Within r2SCAN meta-GGA, LaPt₂Ga₃ (space group Cmcm, orthorhombic) is found to have a colour CIELAB (L*) of 79, a colour CIELAB (a*) of -1, a colour CIELAB (b*) of 7 and a colour CIELAB (C*) of 7.